First-principles data

1. Nb$_{21}$S$_8$ (I4/m, no. 87): r2SCAN avg. on-site spring constant k of Nb 178 N/m, avg. on-site spring constant k of S 200 N/m
2. CsNbO$_3$ (P2$_1$/c, no. 14): r2SCAN avg. on-site spring constant k of Cs 38 N/m, avg. on-site spring constant k of Nb 557 N/m, avg. on-site spring constant k of O 211 N/m
3. perovskite NaUO$_3$: r²SCAN+U avg. on-site spring constant k of Na 41 N/m, avg. on-site spring constant k of U 471 N/m, avg. on-site spring constant k of O 136 N/m
4. LiAlSi$_2$O$_6$ (C2/c, no. 15): r2SCAN avg. on-site spring constant k of Li 39 N/m, avg. on-site spring constant k of Al 314 N/m, avg. on-site spring constant k of Si 772 N/m, avg. on-site spring constant k of O 363 N/m
5. CuMg$_5$O$_6$ (C2/m, no. 12): r2SCAN avg. on-site spring constant k of Cu 176 N/m, avg. on-site spring constant k of Mg 188 N/m, avg. on-site spring constant k of O 190 N/m
6. La4N2Se2S (C2/m): r2SCAN avg. on-site spring constant k of La 150 N/m, avg. on-site spring constant k of N 152 N/m, avg. on-site spring constant k of Se 56 N/m, avg. on-site spring constant k of S 101 N/m
7. Cd$_2$OS (Cmc2$_1$, no. 36): r2SCAN avg. on-site spring constant k of Cd 110 N/m, avg. on-site spring constant k of O 146 N/m, avg. on-site spring constant k of S 99 N/m
8. MnGe(BO3)2 (R-3): r²SCAN+U avg. on-site spring constant k of Mn 125 N/m, avg. on-site spring constant k of Ge 430 N/m, avg. on-site spring constant k of B 625 N/m, avg. on-site spring constant k of O 362 N/m
9. InAlS$_3$ (Cmc2$_1$, no. 36): r²SCAN+rVV10 avg. on-site spring constant k of In 132 N/m, avg. on-site spring constant k of Al 199 N/m, avg. on-site spring constant k of S 140 N/m
10. MgZnO$_2$ (P3m1, no. 156): r2SCAN avg. on-site spring constant k of Mg 181 N/m, avg. on-site spring constant k of Zn 179 N/m, avg. on-site spring constant k of O 198 N/m
11. Sr6CaHf(BO3)6 (R-3): r2SCAN avg. on-site spring constant k of Sr 111 N/m, avg. on-site spring constant k of Ca 137 N/m, avg. on-site spring constant k of Hf 435 N/m, avg. on-site spring constant k of B 618 N/m, avg. on-site spring constant k of O 302 N/m
12. ZrTiS$_4$ (P2/m, no. 10): r²SCAN+rVV10 avg. on-site spring constant k of Zr 178 N/m, avg. on-site spring constant k of Ti 129 N/m, avg. on-site spring constant k of S 129 N/m
13. Rb$_4$Ca$_3$H$_{10}$ (I4/mmm, no. 139): r2SCAN avg. on-site spring constant k of Rb 25 N/m, avg. on-site spring constant k of Ca 103 N/m, avg. on-site spring constant k of H 36 N/m
14. tetragonal Pd2Si2Tm (#139): r2SCAN avg. on-site spring constant k of Tm 83 N/m, avg. on-site spring constant k of Pd 129 N/m, avg. on-site spring constant k of Si 168 N/m
15. BaYCuCoO5 (P4mm): r²SCAN+U avg. on-site spring constant k of Ba 103 N/m, avg. on-site spring constant k of Y 178 N/m, avg. on-site spring constant k of Cu 225 N/m, avg. on-site spring constant k of Co 298 N/m, avg. on-site spring constant k of O 154 N/m
16. rhombohedral B4C (R-3m): r2SCAN avg. on-site spring constant k of B 379 N/m, avg. on-site spring constant k of C 561 N/m
17. C$_8$H$_{10}$Mn$_3$N$_8$O$_{10}$ (P2$_1$/c, no. 14): r²SCAN+rVV10 avg. on-site spring constant k of Mn 143 N/m, avg. on-site spring constant k of C 817 N/m, avg. on-site spring constant k of O 435 N/m, avg. on-site spring constant k of N 649 N/m, avg. on-site spring constant k of H 261 N/m
18. CdGa$_4$As$_4$Se (R3m, no. 160): r2SCAN avg. on-site spring constant k of Cd 98 N/m, avg. on-site spring constant k of Ga 150 N/m, avg. on-site spring constant k of As 172 N/m, avg. on-site spring constant k of Se 132 N/m
19. Y$_3$In$_5$O$_{12}$ (Ia-3d, no. 230): r2SCAN avg. on-site spring constant k of Y 154 N/m, avg. on-site spring constant k of In 314 N/m, avg. on-site spring constant k of O 184 N/m
20. Cu3Cr8SnS16 (R3m): r2SCAN avg. on-site spring constant k of Cu 75 N/m, avg. on-site spring constant k of Cr 184 N/m, avg. on-site spring constant k of Sn 211 N/m, avg. on-site spring constant k of S 152 N/m
21. Li$_4$Ca(BO$_3$)$_2$ (Pnnm, no. 58): r2SCAN avg. on-site spring constant k of Li 79 N/m, avg. on-site spring constant k of Ca 152 N/m, avg. on-site spring constant k of B 624 N/m, avg. on-site spring constant k of O 307 N/m
22. K2AgCaBr5 (Cmc21): r²SCAN+rVV10 avg. on-site spring constant k of K 27 N/m, avg. on-site spring constant k of Ag 48 N/m, avg. on-site spring constant k of Ca 78 N/m, avg. on-site spring constant k of Br 49 N/m
23. Dy2Tc2O7 (Fd-3m): r2SCAN avg. on-site spring constant k of Dy 194 N/m, avg. on-site spring constant k of Tc 443 N/m, avg. on-site spring constant k of O 206 N/m
24. FeNbO$_4$ (C2/m, no. 12): r²SCAN+U avg. on-site spring constant k of Fe 245 N/m, avg. on-site spring constant k of Nb 554 N/m, avg. on-site spring constant k of O 223 N/m
25. SrMgTe$_2$ (Pnma, no. 62): r²SCAN+rVV10 avg. on-site spring constant k of Sr 66 N/m, avg. on-site spring constant k of Mg 67 N/m, avg. on-site spring constant k of Te 75 N/m
26. Sr2MnGaO5 (Ima2): r²SCAN+U avg. on-site spring constant k of Sr 135 N/m, avg. on-site spring constant k of Mn 294 N/m, avg. on-site spring constant k of Ga 357 N/m, avg. on-site spring constant k of O 180 N/m
27. BiScSe$_3$ (R3m, no. 160): r²SCAN+rVV10 avg. on-site spring constant k of Bi 107 N/m, avg. on-site spring constant k of Sc 110 N/m, avg. on-site spring constant k of Se 91 N/m
28. Sr$_2$TiRuO$_6$ (I4/m, no. 87): r2SCAN avg. on-site spring constant k of Sr 88 N/m, avg. on-site spring constant k of Ti 252 N/m, avg. on-site spring constant k of Ru 531 N/m, avg. on-site spring constant k of O 175 N/m
29. SrBi$_2$O$_4$ (I4$_1$, no. 80): r2SCAN avg. on-site spring constant k of Sr 77 N/m, avg. on-site spring constant k of Bi 251 N/m, avg. on-site spring constant k of O 128 N/m
30. Tl$_2$TiO$_3$ (Pnma, no. 62): r2SCAN avg. on-site spring constant k of Tl 57 N/m, avg. on-site spring constant k of Ti 449 N/m, avg. on-site spring constant k of O 174 N/m
31. ZrTi$_2$Ni$_9$ (R-3m, no. 166): r2SCAN avg. on-site spring constant k of Zr 217 N/m, avg. on-site spring constant k of Ti 140 N/m, avg. on-site spring constant k of Ni 152 N/m
32. Sr$_3$CuPtO$_6$ (C2/c, no. 15): r2SCAN avg. on-site spring constant k of Sr 123 N/m, avg. on-site spring constant k of Cu 199 N/m, avg. on-site spring constant k of Pt 681 N/m, avg. on-site spring constant k of O 174 N/m